hafnium atom replacing tungsten in a free-standing 2H-WS2 monolayer was studied in HSE06 hybrid DFT (remark: a lower bound, as the guest's own compounds aren't counted; not checked against measurements), where its formation energy E_f of the neutral defect in the W-rich limit, relative to hcp Hf equals -0.29 eV and its formation energy E_f of the neutral defect in the S-rich limit, relative to hcp Hf equals -3.03 eV. Within r2SCAN+rVV10, silver atom replacing tungsten in a free-standing 2H-WSe2 monolayer (remark: not checked against measurements) is found to have a formation energy in the neutral charge state with chemical potentials from fcc Ag and bcc W of 5.36 eV. Within rev-vdW-DF2, an adatom of H on free-standing monolayer MoS2 (2H) under 2% biaxial compression (remark: not checked against measurements) is found to have a neutral-state formation energy with gaseous H2 as the reference phase of 1.67 eV.